| Compound | Symmetry | Case | Method | Remark | Result |
|---|---|---|---|---|---|
| layer of (100)-oriented o-Hf0.5Zr0.5O2 with an amorphous SiO2 underlayer | - | Si atom (bonded to 3 O at 1.62 to 1.63 Å and 1 Si at 2.40 Å; 1.2 Å from the defect's centre; 2.9 Å into the amorphous SiO2 from the interface) at an O vacancy (charge 0; 1.9 Å into the amorphous SiO2 from the interface) in a stack | r²SCAN ΔSCF on HSE06 geometries | atoms' shifts narrowly missed their lab check; one small model of the interface; the alloy is an ordered stand-in; the frozen core made Si's shifts 12% too large in test molecules | ΔEB(Si 2p) relative to the same atom in the defect-free system -0.55 eV |
| COOH on Rh(211) with 1.7 preadsorbed MeCp ligands per nm² | - | slab cell with a surface area of 1.78 nm² | r²SCAN+rVV10//rev-vdW-DF2 | the same calculation in rev-vdW-DF2 missed its lab check on clean surfaces; the layer has a lower arrangement that the search missed; the slab's lower magnetic state isn't used | formation energy E_f with respect to gaseous H2O, CH4 and H2 0.93 eV |
| B(OH)2-OSi(OH)3 + H3O⁺ acid hydrolysis reaction in water (B-O cleavage, borosilicate glass cluster model) | - | associative pathway, 4 additional explicit waters, etchant concentration 1 mol/L | ωB97M-V/SMD//B3LYP-D4 | this method missed its lab check; in ωB97M-V/SMD it lies below a neighboring minimum, so is no barrier from that side; probably too high, as the hydronium must stay beside the bond | Gibbs free energy of the second transition state (H transfer) relative to the separated reactants at 25 °C 60.6 kJ/mol |
| zinc-blende GaAs | F-43m, cubic | carbon–vacancy defect pair (C_As–V_As), charge -1, spin 1/2, about C1 symmetry, nucleus: Ga with 3 As at 2.48 to 2.49 Å, with the most spin | r²SCAN on HSE06 geometries | this charge is never the stable one; the isotropic part lacks core polarization; in a test radical the isotropic part was over 25% off the all-electron value | Fermi contact term for ⁶⁹Ga 1921 MHz; ⁶⁹Ga anisotropic hyperfine parameter b (A∥ = a + 2b) 70.4 MHz |
| GeO2 | P42/mnm, tetragonal | (100) cleavage, rutile form, two oxygen-terminated surfaces, layer spacing at the cut 0.50 Å before cleavage | r2SCAN | - | number of broken bonds per unit area 15.7 per nm²; P-wave modulus perpendicular to the plane 319 GPa |
| gaseous Rh(CO)(NO) | - | name: carbonyl(nitrosyl)rhodium | binary-encounter-Bethe (BEB) theory on G0W0 levels//ωB97X-D3(BJ) | not checked against measurements | Maxwellian electron-impact ionization rate coefficient at Te = 2 eV 6.3e-16 m³/s; Maxwellian electron-impact ionization rate coefficient at Te = 3 eV 4e-15 m³/s; Maxwellian electron-impact ionization rate coefficient at Te = 5 eV 2.1e-14 m³/s; Maxwellian electron-impact ionization rate coefficient at Te = 10 eV 9.4e-14 m³/s |
| Cr-doped antipolar orthorhombic Pbca HfO2 with 12.5% Cr on the cation sites and 3.12% charge-compensating O vacancies on the O sites | - | no applied stress, one SQS realization with cell contents Hf28Cr4O62 | r²SCAN+rVV10 | not checked against measurements | energy relative to the polar orthorhombic Pca2_1 phase -16.0 meV per formula unit |
| an O vacancy with added 2 H near the interface of Si4O5N2 on Si(001) | - | 4.7 Å into the amorphous Si4O5N2 from interface 1 | HSE06 | one site in one model; one charge is only metastable; the passivant doesn't stay bonded at the defect; its depth differs with its charge; this method missed its lab check | Fermi energy relative to the Si VBM at which charge states +1 and 0 are equally stable -3.75 eV |
| Sb2Te3 | - | recoil event initiated on the tellurium sublattice, quintuple-layer tetradymite, 3 bonded Sb, 140 atoms at 0 K with the r2SCAN+rVV10 lattice, PKA direction roughly 3° from [000-1], 121° from pointing at a bonded neighbour, its line passing 2.2 Å from the Sb atom 4.8 Å ahead, a single 10.9 eV recoil event | r²SCAN molecular dynamics | - | PKA displacement magnitude Δr(t = 78.57 fs) 2.65 Å; PKA displacement magnitude Δr(t = 121.07 fs) 3.53 Å; PKA displacement magnitude Δr(t = 179.05 fs) 4.20 Å; PKA displacement magnitude Δr(t = 261.55 fs) 4.37 Å; PKA displacement magnitude Δr(t = 396.55 fs) 4.46 Å; PKA displacement magnitude Δr(t = 591.55 fs) 4.89 Å |
| zinc-blende CdTe | F-43m | Re on Cd's site, net spin 0 μB at charge +1 and 1 μB at charge 0, in a metastable form at charge 0 | HSE06 + one-dimensional multiphonon theory | a lower electronic state was found; other routes probably dominate; such values missed their lab check badly, and real capture can be far faster | electron capture cross section by direct multiphonon emission at 300 K for the defect in charge state +1 3.7e-16 cm²; electron capture cross section by direct multiphonon emission at 150 K for the defect in charge state +1 9.6e-16 cm²; electron capture cross section by direct multiphonon emission at 450 K for the defect in charge state +1 2.1e-16 cm²; nonradiative electron capture coefficient at 300 K, direct multiphonon emission, for a center initially in charge state +1 1.4e-08 cm³/s; apparent activation energy for thermally activated electron capture, from σn(T) near 300 K, capture at charge +1 -0.04 eV |
| gas-phase reaction WCl5 + Si(NH2)(OSiH3)3 → W(NHSi(OSiH3)3)Cl4 + HCl | - | second reactant: a molecular model of an amino group on oxide; surface modeled: silicon oxynitride | r²SCAN-D4//ωB97X-D3(BJ) | not checked against measurements; strong spin-orbit coupling is left out | enthalpy of reaction at 298 K -22.4 kJ/mol |
| gaseous Cu(nacnac)(CNMe) | - | name: (N,N'-dimethyl-2,4-pentanediiminato)(methyl isocyanide)copper | binary-encounter-Bethe (BEB) theory on G0W0 levels//ωB97X-D3(BJ) | not checked against measurements | maximum total electron-impact ionization cross section 36.0 Å²; energy of the electron-impact ionisation cross-section maximum 79 eV |
| V_O–2F complex near the Al2O3/Ge(001) interface | - | 0.4 Å inside the amorphous Al2O3 layer from interface 1, the top (001) Ge face | r2SCAN | one site in one model; not checked against measurements | defect passivation energy with chemical potentials set by F2 molecules (Fermi energy at Ge midgap, negative if exothermic) -7.47 eV; passivation reaction energy (negative if exothermic) from 2 HF, releasing H2 (Fermi level at mid-gap of Ge) -1.84 eV |
| ZnInGaO4 (zinc indium gallium oxide) | R3m, rhombohedral | oxygen monovacancy (V_O), ordered cell, site: O, coordination: 1 Ga + 3 In, charge: 0, defect conc.: 1E+20 cm-3 | r²SCAN + T-matrix and Boltzmann transport | this method missed its lab check; the real, disordered material conducts heat much less well; a lower structure may have been missed; this charge state may not be the stable one | c-axis lattice thermal conductivity κL at 300 K 12.9 W m⁻¹ K⁻¹ |
| diamond(111), with one H on each top C atom | - | etch step (*C)3CH + CF3(g) → (*C)3C• + CHF3(g) (CF3• taking H), 0.88 nm² cell | r²SCAN+rVV10 | its k-points omit Γ, so the gap may be too wide | bottom of the slab's unoccupied states relative to vacuum at the end of the step, with any evolved gas removed -1.83 eV |
| ScN (scandium nitride) | Fm-3m, cubic | under uniaxial tension along [111], all other stress components relaxed | PBEsol | the same calculation in r2SCAN missed its lab check; in r2SCAN an instability sets in before the peak | ideal tensile strength (first maximum of the true stress) 89.0 GPa |
| ordered Mg0.25Zn0.75Se | P-43m, cubic | iron interstitial (Fe_i), ordered phase of the alloy, optimal growth conditions for incorporation, Fe chemical potential 0 eV relative to its elemental reference | r²SCAN with HSE06 band edges | a lower state may be missing; an unsure finite-size correction; not checked against measurements | E_f(q = +3, EF = E_VBM) -0.43 eV |
| atomic Cl adsorbed on Si-terminated Mo3Si(110) precovered with 17.7 Si per nm² | - | 1.35 nm² cell | r²SCAN+rVV10//rev-vdW-DF2 | the same calculation in rev-vdW-DF2 missed its lab check on clean surfaces; the search may have missed a lower arrangement of the layer | adsorbate binding energy (negative = attractive) -3.64 eV; change in adsorption energy relative to the clean surface (positive = weaker binding) -0.29 eV |
| amorphous oxide with a metal composition of In:Ga:Zn = 3:1:2 | - | O atom (bonded to 1 In and 3 Zn; 3.48 Å from the defect) at an O vacancy holding one H (charge -1; as H on metal; the missing O was bonded to 1 In, 1 Ga and 2 Zn; nearest metals Ga at 2.0 Å, Zn at 2.1 Å, Zn at 2.1 Å, In at 2.5 Å and Ga at 3.3 Å) | LAK on r²SCAN geometries | such values missed their lab check; a learned potential made the glass; it may ionize in a larger cell; metals trap two of the electrons, and in HSE06 such forms are almost never as stable as charge +1 | C_Q(¹⁷O) -2.18 MHz |
| amorphous oxide with a metal composition of In:Ga:Zn = 3:1:1 | - | O atom (bonded to 2 In and 1 Ga; 3.60 Å from the defect) at interstitial H (charge -1; as H on metal; nearest metals In at 1.8 Å, In at 1.9 Å, In at 3.1 Å, In at 3.3 Å and Ga at 3.4 Å) | r2SCAN | such values missed their lab check; a learned potential made the glass; usually not the lowest form at this charge | C_Q(¹⁷O) 4.16 MHz; ηQ 0.31 |
| solid FePb2(hfac)6 | - | molecular crystal, space group P-1, 1 formula unit per primitive cell, idealized ordered version of a disordered crystal | rev-vdW-DF2 | this method missed its lab check on differences between like compounds; melting and decomposition are ignored; this method overstates metal-organics' vapor pressures, on average over tenfold; a very soft mode may overstate the entropy and pressure; this functional's sublimation energies depend on the pseudopotentials | base-10 logarithm of the vapor pressure in Pa at 25 °C -11.5; base-10 logarithm of the vapor pressure in Pa at 175 °C 0.1; base-10 logarithm of the vapor pressure in Pa at 225 °C 2.3; base-10 logarithm of the vapor pressure in Pa at 275 °C 4.2; equilibrium sublimation temperature at p = 1 Torr 493 K |
| Ni2Si (nickel silicide) | Pnma, orthorhombic | suspended (001)-oriented film, 1.05 nm in thickness,, 18 atomic planes, both surfaces ending in Ni 0.64 Å above the adjacent Si plane as cut, current in the [010] direction at 300 K, from atomic-sphere projections | r2SCAN | - | proportion of the total ballistic conductance G_bal in atomic plane 1 from the top (a plane of nickel) 8.2 %; proportion of the total ballistic conductance G_bal in atomic plane 2 from the top (a plane of silicon) 1.3 %; proportion of the total ballistic conductance G_bal in atomic plane 3 from the top (a plane of nickel) 7.7 %; proportion of the total ballistic conductance G_bal in atomic plane 4 from the top (a plane of nickel) 7.2 %; proportion of the total ballistic conductance G_bal in atomic plane 5 from the top (a plane of silicon) 1.1 %; proportion of the total ballistic conductance G_bal in atomic plane 6 from the top (a plane of nickel) 6.2 % |
| OZn | - | technetium-on-zinc substitution, charge +1, spin 2, about Cs symmetry, nucleus: Zn with 4 O at 1.95 to 1.96 Å, 3.41 Å from the atom with the most spin, mean of 2 alike | HSE06 | - | quadrupole coupling constant of ⁶⁷Zn 6.39 MHz; quadrupolar asymmetry parameter ηQ 0.47; ∫(ρ↑ − ρ↓) dV over the atom's Voronoi cell 0.010 electrons; atomic s spin population ρs (PAW sphere) 0.003 electrons; PAW-sphere p spin population of the atom 0.003 electrons; d-projected spin magnetization within the atom's PAW sphere 0.004 electrons |
| reaction Ru(EtCp)2* → Ru(cyclo[C(CHCH3)CHCHCHCH])(EtCp)* + H* on Al-terminated RuAl(100) precovered with 14.9 Al per nm² | - | slab cell with a surface area of 1.61 nm² | harmonic transition-state theory on optB88-vdW//rev-vdW-DF2 | the same calculation in rev-vdW-DF2 missed its lab check on clean surfaces' barriers; the barrier may be too high, as the path starts above the reactants' lowest state; the layer is metastable; only an estimate, as no saddle converged; may be too fast, as any rise to the separated fragments isn't counted | log10 of the forward rate constant in s⁻¹ at 200 °C -6.3; log10 of the forward rate constant in s⁻¹ at 300 °C -2.9; log10 of the forward rate constant in s⁻¹ at 400 °C -0.6; log10 of the probability of reaction per surface impingement from the gas at 300 °C -10.9 |